First-principles data

* Fe4Pt3 [R3]: PBEsol DOS near EF (about ±0.2 eV) 0.811 states/eV per atom, spin polarisation of the electronic states near the Fermi level -35.35 %, Voigt–Reuss–Hill shear modulus 74.74 GPa, isotropic Young's modulus in the Voigt–Reuss–Hill (VRH) scheme 201.4 GPa, single-crystal elastic constant C11 358.6 GPa, single-crystal elastic constant C12 191.8 GPa
* LuLaO3 [R-3c]: SevenNet-l3i5+D3(BJ) (machine-learned potential) lowest ω_opt(Γ) (< 0 if imaginary) -92.39 cm-1
* AuAgCa4O6 [Cmcm], at 20 GPa: SCAN calculated minimum vertical band gap 1.811 eV
* Al5ScB2N8 [P3m1]: r2SCANh calculated minimum vertical band gap 3.347 eV
* Al4CuMn3 [Pmmm]: LDA net magnetization 0.60 Bohr magnetons per atom
* MnCu3Zn4 [P4/mmm], -0.75% biaxial strain in the (100) plane: PBEsol calculated bandgap energy 0.00 eV
* C6H12S2 [P-1]: M06-SX calculated minimum vertical band gap 3.789 eV
* Ga5IrFe4 [P4/mmm]: PBEsol net magnetization 0.24 Bohr magnetons per atom